Calculated properties

Crystal; Space group; System; Functional; Density of states within about 0.4 eV of the Fermi level [states/eV per atom]
As₂FeZr₆; P6̄2m; lead dopant on an arsenic site (PbAs), 1 out of 6; LAK; 0.865
Au₂PtZn; P4mm; aluminum dopant on a zinc site (AlZn), dopant: Al, 25%; r²SCAN+rVV10; 0.281
HfNb4MoN6; R3; C substituting for N (site 1 of 2), 8.33% C; DFT-PBEsol; 0.259
ordered Zr₀.₅Ti₀.₅VSi₄; P1; neutral vanadium-site vacancy (v_V) (10-fold site), 36-atom supercell; hybrid DFT (HSE06); 0.281
Sr4Ga3Ge; Pmm2; -; r²SCAN+SOC; 0.603
Cd₄NiPd₂; I4/mmm; -; DFT (r2SCAN); 0.376
Ag₈Au₂In; C2/m; -; DFT-PBEsol; 0.269
AgAlCu₂Sc₄; R3̄m; neutral aluminum-site vacancy (VAl), 32-atom supercell; hybrid DFT (HSE06); 0.582
As₃GaIn₄N₂; C2/m; -; r²SCAN+D3(BJ); 0.313
Cu₂GeTe₃ (copper germanium telluride); Cm; -; DFT (LDA); 0.265
L12 Cu₃Pt; -; antimony dopant on a copper site (SbCu), 1 out of 24; r²SCAN+SOC; 0.316
NiAl; P-3m1; In substituting for Al (next to 9 Al and 3 Ni), 1 in 27; TM; 0.935
TaS₂ (tantalum disulfide); R3̄m; -; hybrid DFT (HSE06); 0.377
CsPdTe; C2/m; -; AM05; 0.488
Ag₂AuPt; Pmm2; nickel dopant on a silver site (NiAg) (next to 6 Ag, 4 Au and 2 Pt), 1 out of 16; N12; 0.486
C₃Cr₂Ta₄; P3m1; neutral native chromium interstitial (Crᵢ), 36-atom supercell; GAM; 0.511
C₄MnMo₅N₄Ru₂; P3̄m1; distant pair; DFT-PBEsol; 0.564
CaP₃Rh₄; P4/mmm; -; optB88-vdW; 0.370
Nb₂C (diniobium carbide); P3̄m1; -; DFT (r2SCAN); 0.407
SrCoSi; P4/nmm; neutral Si-on-Co antisite, 24-atom cell; DFT-PBEsol; 0.656
HfS₂Se₂Ta; P3̄m1; tellurium dopant on a selenium site (TeSe), 1 out of 8; rVV10; 0.365
AsP₂SeY₄; P2/m; sulfur dopant on a selenium site (SSe), 1 out of 4; HISS; 0.193
Zr4Rh3Co; Pm; -; DFT-PBEsol; 0.661
Al₉NbTaW; Fmm2; -; hybrid DFT (HSE06); 0.246